DFT results

We ran RPBE ΔSCF on r²SCAN+rVV10 geometries on a surface Rh atom (bonded to 9 Rh, and to Ta of the adsorbate; 0.1 Å below the adsorbate-free surface's top heavy atom) beside intact adsorbed TaCl5 on pristine Rh(111) (coverage 1.01 per nm²) (remark: its lab check passed, but had no case like this) and found that its Rh 3d5/2 BE (vs. E_F, one-point calibration to experiment) is 306.99 eV and its ΔBE(Rh 3d5/2) vs. the substrate peak is -0.23 eV.